crystal  theory  mean atomic volume [A^3/atom]
Heusler Co₂MnTi  PET-OMat-S (machine-learned potential)  12.5